Cs1 In9 Ir2 (P6/mmm), face: (0 0 1) by r2SCAN+rVV10, with faces that a learned potential relaxed and DFT didn't => E_f (5 nm NP, from slabs relaxed by MLIP, not DFT) -0.138 eV per atom